Calculated properties

- SrY4Se5 in R-3m, No. 166, +1.5% [0001]/[1-100] shear strain: PET-OMAD-S (machine-learned potential) elastic strain energy 0.989 meV/atom, τ 0.882 GPa
- LuScTa2O8 in P2, No. 3, (100) in-plane biaxial strain of +0.75%: MACE-MPA-0 (machine-learned potential) elastic strain energy 0.896 meV/atom, average in-plane normal stress (+ tensile, − compressive) 1.555 GPa
- chalcopyrite CdSnAs2 in I-42d, +1.5% biaxial strain in the (110) plane: WC elastic strain energy 3.879 meV/atom, average in-plane normal stress (+ tensile, − compressive) 1.467 GPa
- Sc4NiPt3Cu4Sn4 in P-43m, +3% biaxial strain in the (001) plane, other dimensions held: GGA-PBEsol (remark: doubtful) elastic strain energy 22.35 meV/atom
- La2Mo2C3 in C2/m, -1.5% biaxial strain in the (100) plane: SevenNet-0 (machine-learned potential) elastic strain energy 2.791 meV/atom, average in-plane normal stress (+ tensile, − compressive) -1.888 GPa
- Fe7Ni in Cmmm, No. 65, (001) in-plane biaxial strain of +1.2%: GGA-PBEsol (remark: doubtful) elastic strain energy 3.360 meV/atom
- C10H8Br2F2Sb2Pt in P-1, No. 2, (100) in-plane biaxial strain of +2%: r2SCAN+D3(BJ) elastic strain energy 0.841 meV/atom, average in-plane normal stress (+ tensile, − compressive) 0.444 GPa
- TiRhCoGe in R3m, No. 160, (0001) in-plane biaxial strain of -1.6%: GGA-PBEsol (remark: doubtful) elastic strain energy 7.742 meV/atom
- Sr4Ga6O12S in I-43m, +1.5% biaxial strain in the (001) plane: GGA-PBEsol elastic strain energy 1.681 meV/atom, average in-plane normal stress (+ tensile, − compressive) 1.029 GPa
- TaZn7 in Fm-3m, No. 225, ε = +3% along [111], all other strain components zero: r²SCAN (remark: doubtful) elastic strain energy 7.117 meV/atom
- ordered Mg0.5Cd0.25Zn0.25O in Pm, No. 6, ε = +1.6% along [100], all other strain components zero: PBEsol+D3 elastic strain energy 1.523 meV/atom, uniaxial stress σ (positive in tension) 2.350 GPa
- wolframite-type nickel molybdate, ε = +1.6% along [010], all other strain components zero: SevenNet-0 (machine-learned potential) elastic strain energy 1.403 meV/atom, uniaxial stress σ (positive in tension) 2.529 GPa